r2SCAN+SOC gives a neutral Ga-on-In antisite defect (Ga$_{In}$) in In$_{2}$Ga$_{4}$AlSb$_{7}$ [No. 44] (28 atoms per supercell, pure elements as reference) (remark: doubtful: it includes the strain energy of another functional's geometry) an E$_{f}$ of 0.01 eV.

PBEsol+D3 gives CsCaI3 [R-3c] (remark: doubtful) a harmonic average of the effective mass of holes over crystal directions of 1.592 m_0.